HSE06-D3(BJ)//r2SCAN+rVV10 gives Mo(CO)6 adsorbed on a full inhibitor layer of 1,2,4-triazole (bound by triazole + NH2* → C2H2N3* + NH3; 3.4 per nm²), less one molecule per cell, on NH2/NH-terminated amorphous Si3N4 (4.3 NH2/nm², 4.3 NH/nm²) (supercell area of 1.16 nm²) (remark: not checked against measurements; one patch of a glass that a learned potential made; the slab has a lower form) a molecular adsorption energy (negative if bound) of -0.78 eV.
LAK on r2SCAN geometries gives an O atom (neighbours Ga at 1.88 Å (which has 4 O), Ga at 2.05 Å (5 O), In at 2.16 Å (4 O), Ga at 2.33 Å (6 O); 3.24 Å from the defect) at an O vacancy (charge +1; the missing O was bonded to 1 In, 1 Ga and 1 Zn; nearest metals In at 2.0 Å, Ga at 2.1 Å, Zn at 2.2 Å, Ga at 3.3 Å and Ga at 3.7 Å) in amorphous In-Ga-Zn-O (In:Ga:Zn = 1:4:1) (remark: not checked against measurements; a learned potential made the glass; this form is never the stable one in HSE06) an isotropic ¹⁷O hyperfine coupling of -73.0 MHz, a principal ¹⁷O hyperfine value (smallest in size) of -62.0 MHz, a principal ¹⁷O hyperfine value (middle in size) of -62.0 MHz and a principal ¹⁷O hyperfine value (largest in size) of -97.0 MHz.
DD-RSH-CAM gives a Hf-on-Y substitution in YAG (YAG) (remark: a lower state may be missing; a further charge may be stable; this method missed its lab check) a highest stable charge of 1 e.
scalar-relativistic MP2 gives the isolated neutral O–Lu diatomic system (lowest electronic state found, head-on collision, vs. center-of-mass energy) (remark: not checked against measurements) a distance of closest approach (at 1000 eV) of 0.4707 Å and a distance of closest approach (at 3000 eV) of 0.3205 Å.